Calculated properties

When Ni6PtCo2 (C2/m, monoclinic) is calculated with PBEsol+DMFT, the largest lasting moment of a d shell in the paramagnet is 1.277 μB, the largest instantaneous moment of a d shell is 1.758 μB and the mass enhancement of the quasiparticles is 2.582. We ran SOGGA on Zn substituting for Au in LaAuO (P4/nmm) (1 in 16) (remark: doubtful: it includes the strain energy of another functional's geometry) and found that its substitution energy is 0.21 eV. We ran r²SCAN+rVV10 on Sn2CdS3 (I4/mmm, tetragonal) and found that its lattice constant a is 4.051 Å, its lattice constant c is 16.98 Å, its density is 5.316 g/cm³, its mean distance to the nearest neighbour is 2.662 Å and its mean distance from S to its 6 nearest neighbours is 2.854 Å. When Lu7LaSi8O28 (P1, triclinic) is calculated with DFT-PBEsol, the mean electron effective mass is 0.45 m_e. When the neutral point defect V_Ta in TaHfSe4 (P-3m1, trigonal) (36-atom cell) is calculated with r²SCAN+D3(BJ), the mean outward shift of the defect site's first shell of neighbours is -0.022 Å and the largest shift of a host atom is 0.138 Å. When the (110) surface of Zn2OS (I-42d, tetragonal) (3.5 Å film) is calculated with DFT-PBEsol, the ionization energy is 6.25 eV. When the (10-10) surface of layered LiMoO2 (R-3m) (4.0 Å film) is calculated with PBEsol+DMFT, the largest lasting moment of a d shell in the paramagnet is 0.263 μB, the largest instantaneous moment of a d shell is 1.782 μB and the mass enhancement of the quasiparticles is 1.177. When SnHfS2Te2 (P-3m1, trigonal) is calculated with rVV10 (remark: doubtful), the density of states within about 0.4 eV of the Fermi level is 0.253 states/eV per atom. We ran DFT-PBEsol on the (101) surface of CuCo4 (I4/m, tetragonal) (8.9 Å film) and found that its work function is 4.34 eV. We ran BEEF-vdW on the point defect Lu_Sc in Al3ZnSc2 (R-3m, rhombohedral) (1 in 8) and found that its substitution energy is 0.09 eV. We ran r²SCAN+SOC on TiZr5N6 (P-3m1, trigonal) and found that its density of states within about 0.4 eV of the Fermi level is 0.331 states/eV per atom. We ran DFT-r2SCAN on a (001)-oriented film of neodymium monotelluride (about 10 Å thick, with La for the outermost Nd) and found that its net magnetic moment is 0.62 μB/atom. Experimentally, Rh3Pu (Pm-3m) has a formation enthalpy of -198 kJ/mol, or -0.513 eV/atom (298 K, Knudsen effusion mass spectrometry). We ran DFT-PBEsol on Rh3Pu (Pm-3m, cubic) (remark: doubtful: the reference from which the result counts may be unsound) and found that its formation energy is -0.21 eV/atom. When the neutral point defect V_Mg (site 1 of 2) in Zn4Mg2S5Se (Cm, monoclinic) (36-atom cell) is calculated with r²SCAN+D3(BJ)-ATM (remark: doubtful: the moment doesn't fit the electron count, so bands are partly filled on this k-mesh), the calculated widest gap near the Fermi level is 2.779 eV and the calculated gap between filled and empty levels is 0.000 eV. We ran PET-MAD-S 1.6 (machine-learned potential) on the (010) surface of Ta2W2C3Si (C2/m) (7.7 Å film) and found that its surface energy is 2.54 J/m2. We ran DFT-PBEsol on CuAg3Hg2Si2S8 (P1) and found that its mean electron effective mass is 0.14 m_e.